Task: estimate the DFT (PBEsol) result for InRuIrSn in Imm2.
Answer: cell volume per atom 16.5 Å³/atom

Q: What does DFT (PBEsol) give for CoHf2 in I4/mcm?
A: The cell volume per atom is 17.3 Å³/atom.

Q: What does PET-MAD-S 1.6 (machine-learned potential) give for AlSc2N3 in Immm (under an applied pressure of 6 GPa)?
A: The cell volume per atom is 10.1 Å³/atom.

Task: estimate the PET-OMat-S (machine-learned potential) result for BAlIn2N3P in Amm2.
Answer: cell volume per atom 13.6 Å³/atom